formula & case & functional & remark & result \\
\hline
melt-quenched amorphous InGaZnO4 (quench rate 270 K/ps) & Ga atom (neighbours O at 1.82, 1.86 and 1.91 Å; H at 1.57 Å; nearest metal Ga at 3.12 Å; 1.57 Å from the defect) at an O vacancy holding one H (charge +1; as H on metal; the missing O was bonded to 1 In, 1 Ga and 2 Zn; nearest metals Ga at 1.9 Å, Zn at 2.4 Å, Zn at 2.5 Å, In at 2.8 Å and Ga at 3.3 Å) & HSE06 ΔSCF on r2SCAN geometries & not checked against measurements; a learned potential made the glass; without the cell's charged background, about 0.2 eV higher per unit of positive charge & core-level Ga 2p binding-energy shift (relative to its element's mean in the defect-free film) 0.03 eV \\
β-Ga2O3 & nearest-neighbor Mg_Ga–Ga_i pair, charge +2, on the Ga site with 4 O at 1.84 to 1.87 Å and the Ga site with 6 O at 1.94 to 2.07 Å, atom: Ga with 4 O at 1.76 to 1.89 Å and 1 Mg at 2.55 Å, part of the defect & r2SCAN ΔSCF & such values missed their lab check, which had only other elements & core-level Ga 2p binding-energy shift (relative to the mean over Ga's sites in the perfect crystal) 1.32 eV; initial-state part of the Ga 2p shift (relative to the mean over Ga's sites in the perfect crystal) 1.48 eV; final-state (screening) part of the Ga 2p shift (relative to the mean over Ga's sites in the perfect crystal) -0.16 eV \\